Q: What does r2SCAN give for a Ge-for-Al substitution paired with a S-for-N substitution in wurtzite aluminum nitride (charge state -2) (remark: such values missed their lab check, which had only other elements)?
A: The initial-state Al 2p binding-energy shift from the perfect crystal (one atom 2.7 Å from the defect's centre) is -0.35 eV, the initial-state Al 2p binding-energy shift from the perfect crystal (one atom 2.9 Å from the defect's centre) is -0.97 eV, the initial-state Al 2p binding-energy shift from the perfect crystal (mean over 2 atoms 3.0 Å from the defect's centre) is -0.26 eV, the initial-state Al 2p binding-energy shift from the perfect crystal (one atom 3.3 Å from the defect's centre) is -1.05 eV, the initial-state Al 2p binding-energy shift from the perfect crystal (one atom 3.4 Å from the defect's centre, the lower in value of 2 sorts there) is -1.36 eV and the initial-state Al 2p binding-energy shift from the perfect crystal (one atom 3.4 Å from the defect's centre, the higher in value of 2 sorts there) is -1.29 eV.